Simulation summary

transition-state theory on rev-vdW-DF2//r2SCAN+rVV10 gives the reaction Ru(C6H6)(chd) → C12H13Ru* + H* (by C-H scission; Ru(C6H6)(chd) = (benzene)(1,3-cyclohexadiene)ruthenium) at a full inhibitor layer of acetic acid (bound by AcOH → C2H3O2* + ½ H2; 7.6 per nm²), less one molecule per cell, on bare Ru(0001) (1.57 nm² cell, gas at 10 Pa) (remark: not checked against measurements; with estimated vibrations) a Arrhenius activation energy of the reaction from the adsorbed state (250 °C) of 2.36 eV, a log10 of the rate constant of the reaction from the adsorbed state in s⁻¹ (250 °C) of -9.9, a log10 of the reverse rate constant in s⁻¹ (250 °C) of 8.7 and a log10 of the reaction probability per collision (250 °C) of -24.6.
transition-state theory on optB88-vdW//r2SCAN+rVV10 gives the reaction [C2F3O2]* + Ru(tmm)(CO)3 → [C2F3O2]Ru(tmm)(CO)2* + CO (Ru(tmm)(CO)3 = tricarbonyl(trimethylenemethane)ruthenium) at a full inhibitor layer of CF3COOH (bound by CF3COOH + OH* → C2O2F3* + H2O; 3.4 per nm²) on amorphous SiO2 with 4.1 OH/nm² (1.45 nm² cell, gas at 10 Pa) (remark: not checked against measurements; an unconfirmed saddle; one patch of a glass that a learned potential made; the slab has a lower form; with estimated vibrations) a Arrhenius activation energy of the reaction from the adsorbed state (250 °C) of 1.77 eV, a log10 of the rate constant of the reaction from the adsorbed state in s⁻¹ (250 °C) of -5.1, a log10 of the reverse rate constant in s⁻¹ (250 °C) of 7.4 and a log10 of the reaction probability per collision (250 °C) of -16.3.
transition-state theory on r2SCAN+rVV10 predicts that the reaction N-H* + HfCp(NMe2)3 → N-Hf(C5H5)(NMe2)2* + HNMe2 (HfCp(NMe2)3 = (cyclopentadienyl)tris(dimethylamido)hafnium) at a full inhibitor layer of CF3COOH (bound by CF3COOH + NH2* → C2O2F3* + NH3; 3.4 per nm²) on amorphous Si3N4 with 4.3 NH2 and 4.3 NH per nm² (1.16 nm² cell, gas at 10 Pa) (remark: not checked against measurements; from a constrained structure, not a true saddle; its edge-sharing tetrahedra may be unusually reactive; one patch of a glass that a learned potential made; the slab has a lower form; with estimated vibrations) has a Arrhenius activation energy of the reaction from the adsorbed state (250 °C) of 2.42 eV, a log10 of the prefactor of the reaction from the adsorbed state in s⁻¹ (250 °C) of 11.0, a log10 of the rate constant of the reaction from the adsorbed state in s⁻¹ (250 °C) of -12.3 and a log10 of the reaction probability per collision (250 °C) of -24.4.
transition-state theory on r2SCAN+rVV10 gives the reaction F* + MoOCl4 → Cl* + MoOFCl3 on a-Al2O3 (F coverage: 7.2 nm⁻²) (1.11 nm² cell, gas at 10 Pa) (remark: this method missed its lab check on sticking probabilities; a lower path may exist; includes a rearrangement of the surface; one patch of a glass that a learned potential made; the slab has a lower form) a Arrhenius activation energy of the reaction from the adsorbed state (250 °C) of 0.96 eV, a log10 of the prefactor of the reaction from the adsorbed state in s⁻¹ (250 °C) of 11.7 and a log10 of the rate constant of the reaction from the adsorbed state in s⁻¹ (250 °C) of 2.5.
transition-state theory on r2SCAN+rVV10 gives the reaction HfCl4 → HfCl3* + Cl* at a full inhibitor layer of trimethoxy(propyl)silane (bound by Si(nPr)(OMe)3 → SiC5H13O2* + CH2O* + ½ H2; 2.0 per nm²) on bare (110) face of tungsten (1.48 nm² cell, gas at 10 Pa) (remark: not checked against measurements; a lower path may exist; from a constrained structure, not a true saddle; the inhibitors move aside, over an unknown barrier; the top may be a constrained point on the way into the layer; with estimated vibrations) a Arrhenius activation energy of the reaction from the adsorbed state (250 °C) of 1.57 eV, a log10 of the prefactor of the reaction from the adsorbed state in s⁻¹ (250 °C) of 13.4, a log10 of the rate constant of the reaction from the adsorbed state in s⁻¹ (250 °C) of -1.7, a log10 of the reverse rate constant in s⁻¹ (250 °C) of 3.8 and a log10 of the forward rate per site in s⁻¹, ignoring the reverse reaction (250 °C) of -1.7.
transition-state theory on optB88-vdW//r2SCAN+rVV10 gives the reaction Mo(C6H6)2 → C12H11Mo* + H* (by C-H scission, on the surface's metal atoms) at a full inhibitor layer of aniline (bound by aniline → C6H6N* + ½ H2; 4.5 per nm²), less one molecule per cell, on clean (100)-oriented TiN surface (1.78 nm² cell, gas at 10 Pa) (remark: not checked against measurements; other bonds change too; with estimated vibrations) a Arrhenius activation energy of the reaction from the adsorbed state (250 °C) of 1.02 eV and a log10 of the rate constant of the reaction from the adsorbed state in s⁻¹ (250 °C) of 2.9.
transition-state theory on HSE06-D3(BJ)//r2SCAN+rVV10 predicts that the reaction O-H* + Hf(MeCp)2Me2 → O-Hf(MeCp)2Me* + CH4 (Hf(MeCp)2Me2 = dimethylbis(methylcyclopentadienyl)hafnium) at a full inhibitor layer of (dimethylamino)trimethylsilane (bound by SiMe3(NMe2) + H* → SiC3H9* + C2H7N; 2.5 per nm²), less one molecule per cell, on amorphous HfO2 with 6.7 OH/nm² (1.19 nm² cell, gas at 10 Pa) (remark: not checked against measurements; one patch of a glass that a learned potential made; with estimated vibrations) has a Arrhenius activation energy of the reaction from the adsorbed state (250 °C) of 1.46 eV, a log10 of the rate constant of the reaction from the adsorbed state in s⁻¹ (250 °C) of -2.5 and a log10 of the reaction probability per collision (250 °C) of -9.5.
transition-state theory on rev-vdW-DF2//r2SCAN+rVV10 predicts that the reaction Hf(MeCp)2Me(OMe) → Hf(MeCp)2(OMe)* + Me* (Hf(MeCp)2Me(OMe) = methoxo(methyl)bis(methylcyclopentadienyl)hafnium) on bare (111) face of copper (1.48 nm² cell, gas at 10 Pa) (remark: this method missed its lab check on sticking probabilities; from a constrained structure, not a true saddle; with estimated vibrations) has a Arrhenius activation energy of the reaction from the adsorbed state (250 °C) of 0.51 eV, a log10 of the rate constant of the reaction from the adsorbed state in s⁻¹ (250 °C) of 6.0, a log10 of the reverse rate constant in s⁻¹ (250 °C) of 9.1 and a log10 of the forward rate per site in s⁻¹, ignoring the reverse reaction (250 °C) of -0.1.
transition-state theory on rev-vdW-DF2//r2SCAN+rVV10 gives the reaction Ru(dmbd)(CO)3 → RuC9H10O3* (in which its C bonds to the surface's O; Ru(dmbd)(CO)3 = tricarbonyl(2,3-dimethylbutadiene)ruthenium) on hydroxylated m-ZrO2(-111) with 4.5 × 10¹⁴ bridging OH/cm² (1.33 nm² cell, gas at 10 Pa) (remark: this method missed its lab check on sticking probabilities; with estimated vibrations) a Arrhenius activation energy of the reaction from the adsorbed state (250 °C) of 0.94 eV, a log10 of the rate constant of the reaction from the adsorbed state in s⁻¹ (250 °C) of 1.7, a log10 of the reverse rate constant in s⁻¹ (250 °C) of 6.4 and a log10 of the forward rate per site in s⁻¹, ignoring the reverse reaction (250 °C) of -6.0.
transition-state theory on rev-vdW-DF2//r2SCAN+rVV10 gives the reaction [C5H7O2]* + MoCl5 → Cl* + [C5H7O2]MoCl4* at a full inhibitor layer of acetylacetone (enol) (bound by Hacac → C5H7O2* + ½ H2; 3.3 per nm²) on bare (110) face of molybdenum (1.54 nm² cell, gas at 10 Pa) (remark: not checked against measurements; each molecule is taken to wait as the bound ion; from a constrained structure, not a true saddle; the adsorbed precursor is ionized, so this holds only at about one per cell; with estimated vibrations) a Arrhenius activation energy of the reaction from the adsorbed state (400 °C) of 1.44 eV, a log10 of the rate constant of the reaction from the adsorbed state in s⁻¹ (400 °C) of 1.2 and a log10 of the forward rate per site in s⁻¹, ignoring the reverse reaction (400 °C) of -1.6.